When CuPt-type In0.5Ga0.5P (R3m chemical order, 50% hetero-pairs) is calculated with GFN1-xTB (tight binding) (remark: doubtful: it includes the strain energy of another functional's geometry), the energy difference ΔE with respect to the R3m arrangement having 25% dissimilar-atom pairs is -27.62 meV atom⁻¹. When rhombohedral Mg2Hg2ZnTe5 in R3m (R3m chemical order, 12% hetero-pairs) is calculated with r2SCANh (remark: doubtful: it includes the strain energy of another functional's geometry), the energy difference ΔE with respect to the R3m arrangement having 25% dissimilar-atom pairs is 2.022 meV atom⁻¹.